First-principles data

1. HfZr7O4 in Cm: r2SCAN density 7.715 g/cm³, mean distance to the nearest neighbour 2.279 Å, lattice constant a 10.31 Å, lattice constant b 6.415 Å, lattice constant c 7.701 Å, β of the conventional cell 131.8 °
2. monoclinic SnPbGe₆Se₆Te₂ in Pm: PBEsol density 6.374 g/cm³, mean distance to the nearest neighbour 2.765 Å, lattice constant a 7.028 Å, lattice constant b 4.054 Å, lattice constant c 13.83 Å, β of the conventional cell 99.75 °
3. monoclinic V₄Se₃S in Pm: r2SCAN density 6.381 g/cm³, mean distance to the nearest neighbour 2.409 Å, lattice constant a 5.907 Å, lattice constant b 3.335 Å, lattice constant c 6.245 Å, β of the conventional cell 90.65 °
4. BaSr2Te2S in C2/c: HSE06 density 4.588 g/cm³, mean distance to the nearest neighbour 3.204 Å, lattice constant a 8.125 Å, lattice constant b 14.07 Å, lattice constant c 8.118 Å, β of the conventional cell 110.6 °
5. triclinic Be₂SnPbPAs₃ in P1: HSE06 density 5.682 g/cm³, mean distance to the nearest neighbour 2.313 Å, lattice constant a 5.582 Å, lattice constant b 5.584 Å, lattice constant c 6.861 Å, mean distance from Sn to its 4 nearest neighbours 2.591 Å
6. tetragonal K₂Cu₂Si₃C in I4mm: HSE06 density 1.748 g/cm³, mean distance to the nearest neighbour 2.297 Å, lattice constant a 6.834 Å, lattice constant c 12.27 Å, mean distance from C to its nearest neighbour 1.655 Å, mean distance from Si to its nearest neighbour 1.928 Å
7. trigonal Ba₂Zn₆In in P3̄m1: r2SCAN density 6.264 g/cm³, mean distance to the nearest neighbour 2.816 Å, lattice constant a 6.181 Å, lattice constant c 6.264 Å, mean distance from Ba to its 18 nearest neighbours 3.586 Å
8. hexagonal CrMoPt₆ in P6̄m2: r2SCAN (remark: doubtful: two programs disagree under PBEsol) density 18.14 g/cm³, mean distance to the nearest neighbour 2.738 Å, mean distance from Cr to its 12 nearest neighbours 2.774 Å
9. monoclinic BiSbS₄ in Cm: HSE06+D3 density 5.275 g/cm³, mean distance to the nearest neighbour 2.358 Å, lattice constant a 15.50 Å, lattice constant b 3.959 Å, lattice constant c 11.61 Å, β of the conventional cell 125.8 °
10. orthorhombic YLuSc₂In₂O in Cmcm: r2SCAN density 6.449 g/cm³, mean distance to the nearest neighbour 2.566 Å, lattice constant a 6.241 Å, lattice constant b 15.85 Å, lattice constant c 6.242 Å, mean distance from Y to its nearest neighbour 2.655 Å
11. orthorhombic SrCaZnS₃ in Cmcm: r2SCAN density 3.430 g/cm³, mean distance to the nearest neighbour 2.534 Å, lattice constant a 3.977 Å, lattice constant b 13.15 Å, lattice constant c 10.71 Å, mean distance from Sr to its 6 nearest neighbours 3.063 Å
12. Ta3Te2Se4 in Cm: r2SCAN+D3(BJ) density 8.629 g/cm³, mean distance to the nearest neighbour 2.597 Å, lattice constant a 14.27 Å, lattice constant b 3.514 Å, lattice constant c 9.251 Å, β of the conventional cell 112.5 °
13. monoclinic Fe₂SnF₆ in C2/m: PBEsol density 4.584 g/cm³, mean distance to the nearest neighbour 2.071 Å, mean distance from Fe to its 6 nearest neighbours 2.064 Å
14. monoclinic MnRu₂RhGa₂ in C2/m: r2SCAN (remark: not the ground state) density 10.25 g/cm³, mean distance to the nearest neighbour 2.574 Å, lattice constant a 8.481 Å, lattice constant b 6.015 Å, lattice constant c 6.693 Å, β of the conventional cell 108.6 °
15. orthorhombic Mn₅PtC₂ in Immm: r2SCAN density 8.901 g/cm³, mean distance to the nearest neighbour 2.182 Å, lattice constant a 3.000 Å, lattice constant b 5.328 Å, lattice constant c 11.53 Å, mean distance from Mn to its 2 nearest neighbours 2.128 Å
16. Ta6SnPb in F4132: r2SCAN density 15.56 g/cm³, mean distance to the nearest neighbour 2.740 Å, lattice constant a 10.64 Å, mean distance from Ta to its 14 nearest neighbours 3.092 Å
17. K2OsO2F4 in C2/m: HSE06 density 4.463 g/cm³, β of the conventional cell 92.88 °
18. monoclinic SnPb₂Se₄ in Cm: rVV10 density 6.658 g/cm³, mean distance to the nearest neighbour 2.874 Å, lattice constant a 25.99 Å, lattice constant b 4.387 Å, lattice constant c 7.626 Å, β of the conventional cell 103.0 °
19. hexagonal HfMn₂O₃ in P6̄2c: r2SCAN density 8.040 g/cm³, mean distance to the nearest neighbour 2.105 Å, lattice constant a 5.217 Å, lattice constant c 5.895 Å, mean distance from Hf to its 3 nearest neighbours 2.175 Å, mean distance from Mn to its 3 nearest neighbours 2.122 Å
20. Hf2NbB6 in P6/mmm: r2SCAN density 9.861 g/cm³, mean distance to the nearest neighbour 2.026 Å, lattice constant a 5.405 Å, lattice constant c 3.426 Å, mean distance from Hf to its 12 nearest neighbours 2.488 Å
21. monoclinic Cr₈C₇P in C2: r2SCAN density 6.460 g/cm³, mean distance to the nearest neighbour 1.995 Å, lattice constant a 7.490 Å, lattice constant b 7.203 Å, lattice constant c 5.418 Å, β of the conventional cell 111.0 °
22. CdSnSb2 in I-42d: r2SCAN density 5.631 g/cm³, mean distance to the nearest neighbour 2.830 Å, lattice constant a 6.567 Å, lattice constant c 12.98 Å, mean distance from Sb to its 4 nearest neighbours 2.833 Å
23. monoclinic V₂MnSn₅Si in C2: PBEsol density 7.954 g/cm³, mean distance to the nearest neighbour 2.691 Å, lattice constant a 5.148 Å, lattice constant b 8.872 Å, lattice constant c 7.117 Å, β of the conventional cell 90.55 °
24. Ni2Co8Pt in C2/m: r2SCAN density 10.56 g/cm³, mean distance to the nearest neighbour 2.424 Å, lattice constant a 12.84 Å, lattice constant b 3.607 Å, lattice constant c 5.481 Å, β of the conventional cell 103.6 °
25. orthorhombic Ti₆Cu₄In₅Pb in Amm2: r2SCAN density 7.888 g/cm³, mean distance to the nearest neighbour 2.699 Å, lattice constant a 6.186 Å, lattice constant b 12.44 Å, lattice constant c 7.237 Å, mean distance from In to its 12 nearest neighbours 2.973 Å
26. triclinic HfZr₃Se₈ in P1: r2SCAN density 6.462 g/cm³, mean distance to the nearest neighbour 2.652 Å, lattice constant a 6.406 Å, lattice constant b 6.476 Å, lattice constant c 6.715 Å, mean distance from Zr to its 7 nearest neighbours 2.764 Å
27. orthorhombic Ta₃NbAu₂ in Fmm2: r2SCAN density 15.64 g/cm³, mean distance to the nearest neighbour 2.678 Å, lattice constant a 5.156 Å, lattice constant b 9.211 Å, lattice constant c 9.207 Å, mean distance from Nb to its 5 nearest neighbours 2.786 Å
28. trigonal LaEu₂Al₆Ge₆ in P3̄1m: PBEsol density 5.340 g/cm³, mean distance to the nearest neighbour 2.640 Å, lattice constant a 7.329 Å, lattice constant c 6.956 Å, mean distance from Eu to its 6 nearest neighbours 3.045 Å, mean distance from La to its 6 nearest neighbours 3.058 Å
29. scheelite LuVO₄: HSE06 density 7.005 g/cm³, mean distance to the nearest neighbour 1.815 Å, lattice constant a 4.982 Å, lattice constant c 11.07 Å, mean distance from Lu to its 8 nearest neighbours 2.339 Å [lab value: LuVO4 (zircon type, I41/amd): density 6.23 g/cm³]
30. monoclinic In₆TeSeF₁₄ in Cm: rev-vdW-DF2 density 4.003 g/cm³, mean distance to the nearest neighbour 2.196 Å, lattice constant a 16.62 Å, lattice constant b 6.919 Å, lattice constant c 11.63 Å, β of the conventional cell 133.9 °
31. Sc2Ni3Ge in P63/mmc: r2SCAN density 6.658 g/cm³, mean distance to the nearest neighbour 2.564 Å, lattice constant a 4.997 Å, lattice constant c 7.810 Å, mean distance from Ge to its 6 nearest neighbours 2.445 Å
32. monoclinic Y₄SnSbS₂ in P2/m: r2SCAN density 5.352 g/cm³, mean distance to the nearest neighbour 2.911 Å, lattice constant a 7.207 Å, lattice constant b 4.168 Å, lattice constant c 7.232 Å, β of the conventional cell 109.5 °